PET-OMat-S (machine-learned potential) gives rhombohedral Hg2SSe (space group R3m) (R3m order with 12% unlike pairs) an E_rel (reference: R3m ordering, 25% unlike pairs) of 0.089 meV/atom.